At the PBEsol on r²SCAN geometries level, the coherent twin boundary on (111) in C (space group Fd-3m) (under 3% compressive strain along the plane's normal, counting the work against that constant stress) (remark: not checked against measurements) shows a planar fault energy of 222 mJ/m². At the PBEsol on r²SCAN geometries level, the intrinsic stacking fault (ISF) on (111) in cubic AlN (space group F-43m) shows a planar fault energy of -151 mJ/m². At the PBEsol on r²SCAN geometries level, the (111) coherent twin boundary in cubic InP (space group F-43m) (rotational twin) (remark: not checked against measurements) shows a planar fault energy of 9.1 mJ/m². At the HSE06 on r²SCAN geometries level, the (111)-plane intrinsic stacking fault in a random Ga0.75Al0.25As solid solution with the zinc blende structure (no segregation) (remark: the same calculation in r2SCAN missed its lab check) shows a planar fault energy of 37.8 mJ/m². At the DFT (r2SCAN) level, the intrinsic stacking fault (ISF) on (111) in cubic TeZn (space group F-43m) (stretched by 3% perpendicular to the plane, with the work term for that constant stress included) (remark: not checked against measurements) shows a planar fault energy of 15.4 mJ/m². According to RPBE on r²SCAN geometries, the I2 stacking fault on (0001) in hexagonal Hf (space group P63/mmc) (stretched by 3% perpendicular to the plane, with the work term for that constant stress included) (remark: not checked against measurements) has a planar fault energy of 235 mJ/m². According to DFT (r2SCAN), the double-layer Shockley stacking fault (6,2) on the (0001) basal plane of hexagonal CSi (space group P63mc) (4H crystal, layers counted towards the silicon face in Zhdanov notation, mobile holes at 2×10²⁰ h⁺/cm³) (remark: not checked against measurements) has a planar fault energy of 0.5 mJ/m². According to PBEsol on r²SCAN geometries, the (111) intrinsic stacking fault in a random fcc Cu0.917Pd0.083 alloy (no segregation) (remark: the same calculation in r2SCAN missed its lab check) has a planar fault energy of 60.8 mJ/m². At the PBEsol on r²SCAN geometries level, the hexagonal stacking inclusion, four layers thick, on (111) in cubic Ru (space group Fm-3m) (both interfaces combined) (remark: not checked against measurements) shows a planar fault energy of -1127 mJ/m². According to DFT (r2SCAN), the three-layer twin on (111) in cubic CdTe (space group F-43m) (both interfaces combined) (remark: not checked against measurements) has a planar fault energy of 9.2 mJ/m² and an unrelaxed fault energy of 9.4 mJ/m². According to LDA on r²SCAN geometries, the intrinsic I1 fault on the (0001) plane in hexagonal Ge (space group P63/mmc) (remark: not checked against measurements) has a planar fault energy of -42.2 mJ/m². At the HSE06 on r²SCAN geometries level, the (111)-plane intrinsic stacking fault in a random GaAs0.5Sb0.5 solid solution with the zinc blende structure (no segregation) (remark: the same calculation in r2SCAN missed its lab check) shows a planar fault energy of 40.4 mJ/m². At the DFT (r2SCAN) level, the (111) coherent twin boundary in cubic Ag (space group Fm-3m) (remark: not checked against measurements) shows a planar fault energy of 9.2 mJ/m² and an unrelaxed fault energy of 9.4 mJ/m². At the LDA on r²SCAN geometries level, the extrinsic stacking fault (ESF) on (0001) in hexagonal CdSe (space group P63mc) (remark: not checked against measurements) shows a planar fault energy of -9.2 mJ/m². According to PBEsol on r²SCAN geometries, the intrinsic stacking fault (ISF) on (111) in cubic Au (space group Fm-3m) (2% biaxial tensile strain in the plane) (remark: not checked against measurements) has a planar fault energy of 72.0 mJ/m². At the LDA on r²SCAN geometries level, the prismatic stacking fault on (11-20) in GaAs (space group P63mc) (with a shift of 1/2[1-101]) (remark: not checked against measurements) shows a planar fault energy of 447 mJ/m². At the LDA on r²SCAN geometries level, the I2 stacking fault on (0001) in hexagonal InN (space group P63mc) (remark: the same calculation in r2SCAN missed its lab check) shows a planar fault energy of 68.9 mJ/m². At the DFT (r2SCAN) level, the (111) coherent twin boundary in cubic AsIn (space group F-43m) (rotational twin, free-hole concentration 10×10²⁰ cm⁻³) (remark: not checked against measurements) shows a planar fault energy of 14.6 mJ/m². According to DFT (r2SCAN), the anti-phase boundary on the (112) plane in cubic CuPd (space group Pm-3m) (displacement vector 1/2[11-1]) (remark: this method missed its lab check) has a planar fault energy of 203 mJ/m². According to HSE06 on r²SCAN geometries, the I2 stacking fault on (0001) in a random wurtzite Ga0.5In0.5N alloy (no segregation) (remark: the same calculation in r2SCAN missed its lab check; probably too high, by a chance of its cells) has a planar fault energy of 94.4 mJ/m². At the DFT (r2SCAN) level, the (11-20) PSF in hexagonal GaN (space group P63mc) (displacement vector 1/2[1-101]) (remark: not checked against measurements) shows a planar fault energy of 1021 mJ/m². At the HSE06 on r²SCAN geometries level, the antiphase boundary on (110) in GaP (space group F-43m) (after sliding sideways from the ideal structure, with 2×10²⁰ free electrons per cm³) (remark: not checked against measurements; the cell has little or no gap) shows a planar fault energy of 582 mJ/m². At the LDA on r²SCAN geometries level, the coherent twin boundary through the cations on (111) in HfC (space group Fm-3m) (remark: not checked against measurements) shows a planar fault energy of 831 mJ/m². According to DFT (r2SCAN), the anti-phase boundary on the (110) plane in cubic AlSb (space group F-43m) (compressed by 3% perpendicular to the plane, with the work term for that constant stress included) (remark: not checked against measurements) has a planar fault energy of 463 mJ/m².